First-principles data

PET-OMat-S (machine-learned potential) predicts that rhombohedral ordered Sc0.75In0.25N (R-3m, rhombohedral) (+0.8% uniaxial strain along [0001]) has a mean atomic volume of 12.0 Å3/atom.